Computed values

At the DFT (PBEsol) level, the (10-10) surface of Na2Li4InSb in R-3m (6.9 Å film) shows a mean NN distance of 2.829 angstrom, a vertical distance between the film's topmost and bottommost nuclei of 7.525 angstrom and a shortest nearest-neighbor distance of 2.623 angstrom.
At the DFT (PBE) level, the B2 FeCo(110) surface (6.0-Å-thick slab) shows a mean NN distance of 2.424 angstrom, a vertical distance between the film's topmost and bottommost nuclei of 4.042 angstrom and a shortest nearest-neighbor distance of 2.385 angstrom.
At the PBE+D3(BJ) level, a two-dimensional structure of InSbTe3 in R3m (layer count 1) shows a mean NN distance of 2.975 angstrom, an out-of-plane distance between the outermost atoms of 7.134 angstrom and a lattice parameter a of 4.250 angstrom.
At the DFT-LDA level, the Pt2Mo-type Ni2V(001) surface in Immm (7.4-Å-thick slab) shows a mean NN distance of 2.432 angstrom, a vertical distance between the film's topmost and bottommost nuclei of 6.079 angstrom and a shortest nearest-neighbor distance of 2.422 angstrom.
At the rev-vdW-DF2 level, a two-dimensional structure of Sn2AsBr in Pmn21 (N = 2 layers) shows a mean NN distance of 2.780 angstrom, an out-of-plane distance between the outermost atoms of 20.80 angstrom and an average interlayer distance d of 11.54 angstrom.
According to DFT (PBEsol), the YB12(001) surface in Fm-3m (3.7-Å-thick slab) has a mean NN distance of 1.738 angstrom, a vertical distance between the film's topmost and bottommost nuclei of 2.450 angstrom and a shortest nearest-neighbor distance of 1.650 angstrom.
At the DFT (PBEsol) level, the (100) surface of CuSe2 in Pnnm (7.5 Å film) shows a mean NN distance of 2.369 angstrom, a vertical distance between the film's topmost and bottommost nuclei of 6.883 angstrom and a shortest nearest-neighbor distance of 2.350 angstrom.
According to r²SCAN+D3(BJ), a two-dimensional structure of Sn2SSe3 in Cm (N = 2 layers) has a mean NN distance of 2.648 angstrom, an out-of-plane distance between the outermost atoms of 9.385 angstrom and an average interlayer distance d of 6.197 angstrom.